* ordered Ba₀.₅Ca₀.₅ZnGe in Imm2, No. 44: optB88-vdW (remark: doubtful: it includes the strain energy of another functional's geometry) mixing energy relative to BaZnGe and CaZnGe in the P63/mmc structure 33.98 meV per atom